First-principles data

Formula  Space group  Method  Result
Rb6Br2Cl3F  C2/m  r2SCAN+rVV10  shortest Rb–F distance 2.98 angstrom; shortest Rb–Cl distance 3.20 angstrom; shortest Rb–Br distance 3.30 angstrom
CaIn2As2O7  R32  r2SCAN  shortest As–O distance 1.79 angstrom; shortest In–O distance 1.96 angstrom; shortest Ca–O distance 2.42 angstrom